Computed values

Formula  Symmetry  System  Theory  Remark  Result
AlAs4In3  Cm, #8  neutral In-site vacancy (V_In) (site 2 of 6), 48-atom simulation cell  DFT-PBEsol  doubtful: it relaxed to a cell whose proportions differ from the given one's by over 8%  total spin magnetic moment of the cell 0.555 μB; largest local magnetic moment (spin contribution) 0.060 μB
V8GaC4  P-1  neutral C vacancy (site 1 of 2), 26-atom cell  DFT-r2SCAN  -  D(E) averaged from about 0.4 eV below to about 0.4 eV above EF 0.713 states/eV per atom
Hf2Se  -  (0001)-oriented slab, ~12 Å thick, outermost Hf replaced by Sn  r²SCAN+SOC  -  D(E) averaged from about 0.2 eV below to about 0.2 eV above EF 0.347 states/eV per atom
TaNbIn  I4mm  (100) surface, 8.7 Å film  optB86b-vdW  -  D(E) averaged from about 0.2 eV below to about 0.2 eV above EF 1.146 states/eV per atom
Ge5Ni2Pt3Ti5  C2, #5  neutral Ge-site vacancy (V_Ge) (site 3 of 3), 30-atom simulation cell  r²SCAN+rVV10  -  total spin magnetic moment of the cell 2 μB; largest local magnetic moment (spin contribution) 0.382 μB
Cd3S2Te  P3m1  neutral Cd-on-Te antisite, 24-atom cell, from the pure elements  mBEEF  doubtful: it includes the strain energy of another functional's geometry  E_form 2.84 eV
Mg3RuSc4  P4/mmm, #123  -  r²SCAN+SOC  -  D(E) averaged from about 0.4 eV below to about 0.4 eV above EF 0.730 states/eV per atom
Ba2Au3Si  Pmm2  Ag substituting for Au (next to 2 Si), 1 in 12  DFT-r2SCAN  -  substitution energy E_sub 0.88 eV